DFT results

GeSi2 (I-4m2, tetragonal)
functional: PBEsol on HSE06 bands + spin-orbit coupling
remark: doubtful
electron mobility (⊥ c, 300 K): 1442 cm²/Vs
μn (⊥ stress, avg., 300 K): 1442 cm²/Vs

wurtzite indium nitride (P6_3mc, hexagonal)
functional: PBEsol on HSE06 bands + spin-orbit coupling
electron mobility (⊥ c, 300 K): 6240 cm²/Vs
electron mobility along the c axis at 300 K: 5772 cm²/Vs
direction-averaged hole drift mobility at 300 K: 54.35 cm²/Vs
in-plane (ab) hole mobility at 300 K: 57.08 cm²/Vs
hole mobility μh along [001] at 300 K: 48.88 cm²/Vs
measured: electron mobility 3200 cm²/(V s) (wurtzite, 298 K, low doping), hole mobility 30 cm²/(V s) (wurtzite, 300 K)

boron arsenide (R-3m, rhombohedral)
functional: PBEsol on HSE06 bands + spin-orbit coupling
electron mobility (⊥ c, 300 K): 861.8 cm²/Vs